Simulation summary

At the r2SCAN+rVV10 level, sphalerite-type AlN with Ga and Gd occupying 16.7% and 16.7% of the cation sublattice, respectively (fully relaxed Al32Ga8Gd8N48 supercell, one special quasi-random structure) (remark: not checked against measurements; sensitive to the k-mesh or electronic state) shows an energy relative to the wurtzite phase of 43.5 meV per formula unit.
At the r2SCAN+rVV10 level, sphalerite-type ZnO with Na and Al occupying 4.17% and 4.17% of the cation sublattice, respectively (fully relaxed Zn44Na2Al2O48 supercell, one special quasi-random structure) (remark: not checked against measurements) shows an energy relative to the wurtzite phase of 27.2 meV per formula unit.
According to HSE06 on r2SCAN+rVV10 geometries, zinc blende GaN with Li on 8.33% of the cation sites and Hf on 16.7% of the cation sites (stress-free, one quasi-random Ga36Hf8Li4N48 cell) (remark: not checked against measurements) has an energy relative to the wurtzite phase of 87.8 meV per formula unit.
According to DFT-LDA, lithium and hafnium co-doped GaN, rocksalt phase, at 12.5% and 25% of the cation sites, respectively (fully relaxed Ga30Hf12Li6N48 supercell, one special quasi-random structure) (remark: the same calculation in r2SCAN+rVV10 missed its lab check) has an energy relative to the wurtzite phase of 246.6 meV per formula unit.
At the r2SCAN+rVV10 level, zinc blende Al0.75Sc0.25N with Zn on 4.17% of the cation sites and Zr on 4.17% of the cation sites (stress-free, one quasi-random Al32Sc12Zr2Zn2N48 cell) (remark: not checked against measurements) shows an energy relative to the wurtzite phase of 108.2 meV per formula unit.
According to DFT (PBEsol), sphalerite-type AlN with Zn and Ge occupying 8.33% and 8.33% of the cation sublattice, respectively (fully relaxed Al40Zn4Ge4N48 supercell, one special quasi-random structure) (remark: not checked against measurements) has an energy relative to the wurtzite phase of 13.6 meV per formula unit.
According to DFT (PBEsol), layered hexagonal (held flat) AlN with Be on 4.17% of the cation sites and Ge on 4.17% of the cation sites (stress-free, one quasi-random Al44Be2Ge2N48 cell) (remark: not checked against measurements) has an energy relative to the wurtzite phase of 212.7 meV per formula unit.
At the r2SCAN+rVV10 level, sphalerite-structure AlN:Fe (8.33 at.% of cations) (fully relaxed Al44Fe4N48 supercell, one special quasi-random structure) (remark: not checked against measurements) shows an energy relative to the wurtzite phase of 44.1 meV per formula unit.